formula & space group & system & theory & remark & spin density integrated over the atom's Voronoi cell [electrons] \\
\hline
HfO2 & Pca21 & Mg on Hf's site next to Ta on Hf's site, charge 0, spin 1/2, about C1 symmetry, nucleus: Hf with 7 O at 2.02 to 2.26 Å, 2.24 Å from the atom with the most spin & r2SCAN on HSE06 geometries & this charge is never the stable one; the electron may be partly the host's own & -0.010 \\